Computed values

Crystal & Space group & System & Functional & Remark & γ$_{surf}$ [J/m²] \\
\hline
BiGaSe3 & P21/m & (010) surface, 15.6 Å film & PBEsol+D3(BJ) & doubtful: it includes the strain energy of another functional's geometry & 0.4 \\
IrRh$_4$ (110) surface & I4/m & 4.2 Å thick layer & r²SCAN+D3(BJ)-ATM & - & 3.1 \\